Calculated properties

Within DFT-r2SCAN, the La-Ir-In compound La4IrIn3 (P4/mmm, No. 123) is found to have a mean atoms-in-molecules (AIM) basin volume for La of 24.4 Å^3, a mean atoms-in-molecules (AIM) basin volume for Ir of 28.3 Å^3 and a mean atoms-in-molecules (AIM) basin volume for In of 34.8 Å^3.
Dy3FeGaSe7 (dysprosium iron gallium selenide) (P6_3, No. 173) was studied in DFT-r2SCAN, where its mean atoms-in-molecules (AIM) basin volume for Dy equals 16.6 Å^3, its mean atoms-in-molecules (AIM) basin volume for Fe equals 11.7 Å^3, its mean atoms-in-molecules (AIM) basin volume for Ga equals 13.2 Å^3 and its mean atoms-in-molecules (AIM) basin volume for Se equals 29.4 Å^3.
Rh2O2F3 (C2/c) was studied in DFT-r2SCAN, where its mean atoms-in-molecules (AIM) basin volume for Rh equals 11.2 Å^3, its mean atoms-in-molecules (AIM) basin volume for O equals 10.1 Å^3 and its mean atoms-in-molecules (AIM) basin volume for F equals 11.4 Å^3.
FeAg2GeS4 (I-42m, No. 121) was studied in DFT-r2SCAN, where its mean atoms-in-molecules (AIM) basin volume for Ag equals 21.7 Å^3, its mean atoms-in-molecules (AIM) basin volume for Fe equals 13.5 Å^3, its mean atoms-in-molecules (AIM) basin volume for Ge equals 13.5 Å^3 and its mean atoms-in-molecules (AIM) basin volume for S equals 25.2 Å^3.
K2PdSb2 (potassium palladium antimonide) (Cmcm, No. 63) was studied in r2SCAN+rVV10, where its mean atoms-in-molecules (AIM) basin volume for K equals 23.2 Å^3, its mean atoms-in-molecules (AIM) basin volume for Pd equals 24.3 Å^3 and its mean atoms-in-molecules (AIM) basin volume for Sb equals 44.6 Å^3.
Within r2SCAN+U+rVV10, Cs3MnI5 (I4/mcm) is found to have a mean atoms-in-molecules (AIM) basin volume for Cs of 40.3 Å^3, a mean atoms-in-molecules (AIM) basin volume for Mn of 16.1 Å^3 and a mean atoms-in-molecules (AIM) basin volume for I of 56.0 Å^3.
MgBe2P2 (magnesium beryllium phosphide) (P-3m1, No. 164) was studied in DFT-r2SCAN, where its mean atoms-in-molecules (AIM) basin volume for Mg equals 5.8 Å^3, its mean atoms-in-molecules (AIM) basin volume for Be equals 2.2 Å^3 and its mean atoms-in-molecules (AIM) basin volume for P equals 30.6 Å^3.
Within DFT-r2SCAN, the W-Mo-Cr compound W4MoCr (P4/mmm, No. 123) is found to have a mean atoms-in-molecules (AIM) basin volume for W of 16.3 Å^3, a mean atoms-in-molecules (AIM) basin volume for Mo of 14.7 Å^3 and a mean atoms-in-molecules (AIM) basin volume for Cr of 11.1 Å^3.
C14H10F4I2N6 (P2_1/c, No. 14) was studied in r2SCAN+rVV10, where its mean atoms-in-molecules (AIM) basin volume for C equals 9.0 Å^3, its mean atoms-in-molecules (AIM) basin volume for H equals 5.1 Å^3, its mean atoms-in-molecules (AIM) basin volume for N equals 15.4 Å^3, its mean atoms-in-molecules (AIM) basin volume for I equals 41.1 Å^3 and its mean atoms-in-molecules (AIM) basin volume for F equals 15.0 Å^3.
Within DFT-r2SCAN, Hf4C2Sb (Cmcm, No. 63) is found to have a mean atoms-in-molecules (AIM) basin volume for Hf of 14.2 Å^3, a mean atoms-in-molecules (AIM) basin volume for C of 15.2 Å^3 and a mean atoms-in-molecules (AIM) basin volume for Sb of 28.6 Å^3.
Within r2SCAN+rVV10, AuRbSe2S (C2/c, No. 15) is found to have a mean atoms-in-molecules (AIM) basin volume for Rb of 28.6 Å^3, a mean atoms-in-molecules (AIM) basin volume for Au of 29.4 Å^3, a mean atoms-in-molecules (AIM) basin volume for Se of 28.8 Å^3 and a mean atoms-in-molecules (AIM) basin volume for S of 29.1 Å^3.
Within DFT-r2SCAN, NaAcTe2O6 (C2/c, No. 15) is found to have a mean atoms-in-molecules (AIM) basin volume for Na of 9.0 Å^3, a mean atoms-in-molecules (AIM) basin volume for Ac of 22.3 Å^3, a mean atoms-in-molecules (AIM) basin volume for Te of 21.2 Å^3 and a mean atoms-in-molecules (AIM) basin volume for O of 17.1 Å^3.
the Ag-Ga-Al compound AgGaAl (P3m1, No. 156) was studied in DFT-r2SCAN, where its mean atoms-in-molecules (AIM) basin volume for Ag equals 19.7 Å^3, its mean atoms-in-molecules (AIM) basin volume for Ga equals 18.2 Å^3 and its mean atoms-in-molecules (AIM) basin volume for Al equals 12.2 Å^3.
Within r2SCAN+rVV10, Fr2TeS2 (Cmc2_1, No. 36) is found to have a mean atoms-in-molecules (AIM) basin volume for Fr of 42.0 Å^3, a mean atoms-in-molecules (AIM) basin volume for Te of 35.7 Å^3 and a mean atoms-in-molecules (AIM) basin volume for S of 33.3 Å^3.
Within r2SCAN+rVV10, GeF2 (C2/c) is found to have a mean atoms-in-molecules (AIM) basin volume for Ge of 18.0 Å^3 and a mean atoms-in-molecules (AIM) basin volume for F of 14.0 Å^3.
Within r2SCAN+U, PbFeNpO6 (lead iron neptunium oxide) (P-31c, No. 163) is found to have a mean atoms-in-molecules (AIM) basin volume for Pb of 21.9 Å^3, a mean atoms-in-molecules (AIM) basin volume for Fe of 7.8 Å^3, a mean atoms-in-molecules (AIM) basin volume for Np of 13.4 Å^3 and a mean atoms-in-molecules (AIM) basin volume for O of 15.1 Å^3.
Cs2K3NaI6 (cesium potassium sodium iodide) (C2/m, No. 12) was studied in r2SCAN+rVV10, where its mean atoms-in-molecules (AIM) basin volume for Cs equals 40.4 Å^3, its mean atoms-in-molecules (AIM) basin volume for K equals 23.7 Å^3, its mean atoms-in-molecules (AIM) basin volume for Na equals 11.9 Å^3 and its mean atoms-in-molecules (AIM) basin volume for I equals 63.3 Å^3.
Within DFT-r2SCAN, the V-Cr-Fe compound V3CrFe2 (P4/mmm, No. 123) is found to have a mean atoms-in-molecules (AIM) basin volume for V of 11.1 Å^3, a mean atoms-in-molecules (AIM) basin volume for Cr of 13.9 Å^3 and a mean atoms-in-molecules (AIM) basin volume for Fe of 14.9 Å^3.
Within DFT-r2SCAN, the La-Zn-Sn compound La4ZnSn3 (Pmm2, No. 25) is found to have a mean atoms-in-molecules (AIM) basin volume for La of 27.4 Å^3, a mean atoms-in-molecules (AIM) basin volume for Zn of 29.4 Å^3 and a mean atoms-in-molecules (AIM) basin volume for Sn of 37.6 Å^3.
ScNi2IrB (scandium nickel iridium boride) (P4/mmm, No. 123) was studied in DFT-r2SCAN, where its mean atoms-in-molecules (AIM) basin volume for Sc equals 10.0 Å^3, its mean atoms-in-molecules (AIM) basin volume for Ni equals 12.9 Å^3, its mean atoms-in-molecules (AIM) basin volume for Ir equals 20.2 Å^3 and its mean atoms-in-molecules (AIM) basin volume for B equals 6.8 Å^3.
Ag6AuGe (Amm2) was studied in DFT-r2SCAN, where its mean atoms-in-molecules (AIM) basin volume for Ag equals 16.9 Å^3, its mean atoms-in-molecules (AIM) basin volume for Au equals 20.0 Å^3 and its mean atoms-in-molecules (AIM) basin volume for Ge equals 17.2 Å^3.
Within r2SCAN+rVV10, CsK2CuS2 (Pnnm) is found to have a mean atoms-in-molecules (AIM) basin volume for Cs of 36.8 Å^3, a mean atoms-in-molecules (AIM) basin volume for K of 21.9 Å^3, a mean atoms-in-molecules (AIM) basin volume for Cu of 26.4 Å^3 and a mean atoms-in-molecules (AIM) basin volume for S of 37.2 Å^3.
Within DFT-r2SCAN, the Sr-Pt-Sn compound Sr2PtSn (P2_1/m, No. 11) is found to have a mean atoms-in-molecules (AIM) basin volume for Sr of 22.3 Å^3, a mean atoms-in-molecules (AIM) basin volume for Pt of 39.7 Å^3 and a mean atoms-in-molecules (AIM) basin volume for Sn of 42.1 Å^3.
the Ta-V compound TaV (P6_3/mmc, No. 194) was studied in DFT-r2SCAN, where its mean atoms-in-molecules (AIM) basin volume for Ta equals 18.5 Å^3 and its mean atoms-in-molecules (AIM) basin volume for V equals 13.0 Å^3.